WC gives Ni2Pd2Pt2Si3 (space group Amm2) (remark: doubtful: it includes the strain energy of another functional's geometry) an energy of mixing from Pd4Pt2Si3 and Ni4Pt2Si3 in the Amm2 structure of 47.55 meV/atom.